At the transition-state theory on ωB97M-V//r²SCAN+rVV10 level, tricarbonyl(trimethylenemethane)ruthenium adsorbed on a full inhibitor layer of (dimethylamino)dimethyl(octyl)silane (bound by SiMe2(nOct)(NMe2) + H* → SiC10H23* + C2H7N; 2.8 per nm²), less one molecule per cell, on amorphous SiO2 film surface with an areal OH density of 4.1/nm² (1.45 nm² cell) (remark: not checked against measurements; one patch of a glass that a learned potential made; the reference layer relaxed to a lower form; the slab has a lower form; with estimated vibrations) shows an E_a(molecular desorption, 250 °C) in the Arrhenius rate law of 0.67 eV, a log10[k_des,mol (s⁻¹)] at 150 °C of 9.6, a log10[k_des,mol (s⁻¹)] at 250 °C of 11.1 and a log10[k_des,mol (s⁻¹)] at 350 °C of 12.1.
At the transition-state theory on r²SCAN+rVV10 level, AlCl3 adsorbed on a full inhibitor layer of butanethiol (bound by BuSH → C4H9S* + ½ H2; 5.9 per nm²) on bare Mo(110) (1.54 nm² cell) (remark: not checked against measurements; with estimated vibrations) shows an E_a(molecular desorption, 250 °C) in the Arrhenius rate law of 0.41 eV, a log10 of the prefactor of molecular desorption in s⁻¹ at 250 °C of 16.1, a log10[k_des,mol (s⁻¹)] at 150 °C of 11.2, a log10[k_des,mol (s⁻¹)] at 250 °C of 12.1 and a log10[k_des,mol (s⁻¹)] at 350 °C of 12.7.
At the transition-state theory on rev-vdW-DF2//r²SCAN+rVV10 level, tris(acetylacetonato)ruthenium adsorbed on a full inhibitor layer of (dimethylamino)trimethylsilane (bound by SiMe3(NMe2) → SiC5H14N* + ½ H2; 1.9 per nm²) on bare Ru(0001) (1.57 nm² cell) (remark: not checked against measurements; with estimated vibrations) shows an E_a(molecular desorption, 250 °C) in the Arrhenius rate law of 0.73 eV, a log10[k_des,mol (s⁻¹)] at 150 °C of 10.9 and a log10[k_des,mol (s⁻¹)] at 250 °C of 12.6.
At the transition-state theory on r²SCAN+rVV10 level, H2O adsorbed on a full inhibitor layer of pyrrole (bound by pyrrole → C4H4N* + ½ H2; 4.7 per nm²) on bare W(110) (1.48 nm² cell) (remark: this method missed its lab check on layers' densities and losses) shows an E_a(molecular desorption, 250 °C) in the Arrhenius rate law of 0.39 eV, a log10 of the prefactor of molecular desorption in s⁻¹ at 250 °C of 15.2, a log10[k_des,mol (s⁻¹)] at 150 °C of 10.5, a log10[k_des,mol (s⁻¹)] at 250 °C of 11.4, a log10[k_des,mol (s⁻¹)] at 350 °C of 12.0 and a log10[k_des,mol (s⁻¹)] at 450 °C of 12.4.
According to transition-state theory on r²SCAN+rVV10, WOCl4 adsorbed on a full inhibitor layer of (dimethylamino)trimethylsilane (bound by SiMe3(NMe2) + H* → SiC3H9* + C2H7N; 2.7 per nm²), less one molecule per cell, on amorphous Al2O3 film surface with an areal OH density of 7.2/nm² (1.11 nm² cell) (remark: not checked against measurements; one patch of a glass that a learned potential made; the adsorbed precursor has a lower state, perhaps behind a barrier; the slab has a lower form; with estimated vibrations) has an E_a(molecular desorption, 400 °C) in the Arrhenius rate law of 1.34 eV, a log10 of the prefactor of molecular desorption in s⁻¹ at 400 °C of 17.7, a log10[k_des,mol (s⁻¹)] at 250 °C of 4.8, a log10[k_des,mol (s⁻¹)] at 400 °C of 7.7 and a log10[k_des,mol (s⁻¹)] at 550 °C of 9.5.
At the transition-state theory on r²SCAN+rVV10 level, methoxo(methyl)bis(methylcyclopentadienyl)hafnium adsorbed on a full inhibitor layer of ethanol (bound by EtOH + OH* → C2H5O* + H2O; 5.9 per nm²), less one molecule per cell, on amorphous HfO2 film surface with an areal OH density of 6.7/nm² (1.19 nm² cell) (remark: not checked against measurements; one patch of a glass that a learned potential made; with estimated vibrations) shows an E_a(molecular desorption, 250 °C) in the Arrhenius rate law of 0.84 eV, a log10 of the prefactor of molecular desorption in s⁻¹ at 250 °C of 18.8, a log10[k_des,mol (s⁻¹)] at 150 °C of 8.7, a log10[k_des,mol (s⁻¹)] at 250 °C of 10.6 and a log10[k_des,mol (s⁻¹)] at 350 °C of 11.9.
According to transition-state theory on optB88-vdW//r²SCAN+rVV10, tricarbonyl(trimethylenemethane)ruthenium adsorbed on a full inhibitor layer of aniline (bound by aniline + OH* → C6H6N* + H2O; 3.6 per nm²), less one molecule per cell, on model of the native oxide film on cobalt, wurtzite CoO(0001) with bridging OH at a surface density of 5.7 nm⁻² (1.40 nm² cell) (remark: not checked against measurements; this method nearly closes the oxide's gap; with estimated vibrations) has an E_a(molecular desorption, 250 °C) in the Arrhenius rate law of 0.69 eV, a log10[k_des,mol (s⁻¹)] at 150 °C of 9.3, a log10[k_des,mol (s⁻¹)] at 250 °C of 10.9 and a log10[k_des,mol (s⁻¹)] at 350 °C of 12.0.
According to transition-state theory on r²SCAN+rVV10, Mo(CO)6 adsorbed on a full inhibitor layer of hexafluoroacetylacetone (enol) (bound by Hhfac → C5HO2F6* + ½ H2; 2.8 per nm²), less one molecule per cell, on clean TiN (100) facet (1.78 nm² cell) (remark: not checked against measurements; its electronic state is in doubt; with estimated vibrations) has an E_a(molecular desorption, 250 °C) in the Arrhenius rate law of 0.80 eV, a log10 of the prefactor of molecular desorption in s⁻¹ at 250 °C of 18.9, a log10[k_des,mol (s⁻¹)] at 150 °C of 9.3, a log10[k_des,mol (s⁻¹)] at 250 °C of 11.2 and a log10[k_des,mol (s⁻¹)] at 350 °C of 12.4.
At the transition-state theory on r²SCAN+rVV10 level, bis(cyclopentadienyl)ruthenium adsorbed on Si(100)-(2×1), with one Cl on each dimer atom (1.18 nm² cell) (remark: not checked against measurements) shows an E_a(molecular desorption, 250 °C) in the Arrhenius rate law of 0.46 eV, a log10 of the prefactor of molecular desorption in s⁻¹ at 250 °C of 16.4, a log10[k_des,mol (s⁻¹)] at 150 °C of 10.9, a log10[k_des,mol (s⁻¹)] at 250 °C of 12.0 and a log10[k_des,mol (s⁻¹)] at 350 °C of 12.7.
At the transition-state theory on rev-vdW-DF2//r²SCAN+rVV10 level, tetrakis(dimethylamido)hafnium adsorbed on a full inhibitor layer of (dimethylamino)trimethylsilane (bound by SiMe3(NMe2) + H* → SiC3H9* + C2H7N; 2.8 per nm²), less one molecule per cell, on hydroxylated wurtzite ZnO(0001), with 5.6 bridging OH per nm² (1.44 nm² cell) (remark: not checked against measurements; the polar slab has an unscreened field; with estimated vibrations) shows an E_a(molecular desorption, 250 °C) in the Arrhenius rate law of 1.24 eV, a log10[k_des,mol (s⁻¹)] at 150 °C of 9.8 and a log10[k_des,mol (s⁻¹)] at 250 °C of 12.6.
At the transition-state theory on rev-vdW-DF2//r²SCAN+rVV10 level, (cyclopentadienyl)tris(dimethylamido)hafnium adsorbed on amorphous Si3N4 with 4.3×10¹⁴ cm⁻² NH2 and 4.3×10¹⁴ cm⁻² NH (1.16 nm² cell) (remark: not checked against measurements; a lower, reacted state exists; one patch of a glass that a learned potential made; the slab has a lower form) shows an E_a(molecular desorption, 250 °C) in the Arrhenius rate law of 0.84 eV, a log10[k_des,mol (s⁻¹)] at 150 °C of 9.1, a log10[k_des,mol (s⁻¹)] at 250 °C of 11.1 and a log10[k_des,mol (s⁻¹)] at 350 °C of 12.3.
At the transition-state theory on optB88-vdW//r²SCAN+rVV10 level, MoCl5 adsorbed on a full inhibitor layer of ethanol (bound by EtOH → C2H5O* + H*; 5.1 per nm²), less one molecule per cell, on bare C54-TiSi2(001) (1.57 nm² cell) (remark: not checked against measurements; the slab has a lower form; with estimated vibrations) shows an E_a(molecular desorption, 400 °C) in the Arrhenius rate law of 2.33 eV, a log10[k_des,mol (s⁻¹)] at 250 °C of -3.1, a log10[k_des,mol (s⁻¹)] at 400 °C of 1.9 and a log10[k_des,mol (s⁻¹)] at 550 °C of 5.1.
According to transition-state theory on optB88-vdW//r²SCAN+rVV10, H2O adsorbed on a full inhibitor layer of CF3COOH (bound by CF3COOH → C2O2F3* + ½ H2; 6.1 per nm²) on bare (111) face of copper (1.48 nm² cell) (remark: r2SCAN+rVV10 missed its lab check on layers' densities and losses; includes a rearrangement of the surface) has an E_a(molecular desorption, 250 °C) in the Arrhenius rate law of 0.66 eV, a log10[k_des,mol (s⁻¹)] at 150 °C of 9.0, a log10[k_des,mol (s⁻¹)] at 250 °C of 10.5, a log10[k_des,mol (s⁻¹)] at 350 °C of 11.5 and a log10[k_des,mol (s⁻¹)] at 450 °C of 12.2.
At the transition-state theory on optB88-vdW//r²SCAN+rVV10 level, MoCl5 adsorbed on a full inhibitor layer of aniline (bound by aniline → C6H6N* + H*; 3.6 per nm²) on bare CoSi2(111), ending in a Si-Co-Si trilayer (1.10 nm² cell) (remark: not checked against measurements; the adsorbed precursor is ionized, so this holds only at about one per cell; with estimated vibrations) shows an E_a(molecular desorption, 400 °C) in the Arrhenius rate law of 1.10 eV, a log10[k_des,mol (s⁻¹)] at 250 °C of 6.2, a log10[k_des,mol (s⁻¹)] at 400 °C of 8.6 and a log10[k_des,mol (s⁻¹)] at 550 °C of 10.1.
According to transition-state theory on ωB97M-V//r²SCAN+rVV10, bis(cyclopentadienyl)ruthenium adsorbed on amorphous InGaZnO4 film surface with an areal OH density of 6.9/nm² (1.16 nm² cell) (remark: not checked against measurements; one patch of a glass that a learned potential made; the slab has a lower form) has an E_a(molecular desorption, 250 °C) in the Arrhenius rate law of 0.91 eV, a log10[k_des,mol (s⁻¹)] at 150 °C of 5.7, a log10[k_des,mol (s⁻¹)] at 250 °C of 7.8, a log10[k_des,mol (s⁻¹)] at 350 °C of 9.2 and a log10[k_des,mol (s⁻¹)] at 450 °C of 10.1.
At the transition-state theory on optB88-vdW//r²SCAN+rVV10 level, tetrakis(ethylmethylamido)hafnium adsorbed on NiSi(010) (bare, space group Pnma, shortest axis b) (2.26 nm² cell) (remark: not checked against measurements; the slab has a lower form) shows an E_a(molecular desorption, 250 °C) in the Arrhenius rate law of 2.35 eV, a log10[k_des,mol (s⁻¹)] at 150 °C of -2.9, a log10[k_des,mol (s⁻¹)] at 250 °C of 2.5, a log10[k_des,mol (s⁻¹)] at 350 °C of 6.1 and a log10[k_des,mol (s⁻¹)] at 450 °C of 8.7.